First-principles data

Calculations on Ti (P6/mmm) (+1.2% uniaxial strain along [1-100]) with HSE06 yield a softest optical mode frequency at q = 0 (negative if unstable) of 93.89 cm^-1. With MACE-MPA-0 (machine-learned potential), we obtain for Ge$_{7}$SiSn$_{4}$ (P3m1) (-1% (0001) biaxial strain) a total energy per atom referenced to zero strain of 1.847 meV/atom and a mean biaxial stress (tension positive) of -1.115 GPa.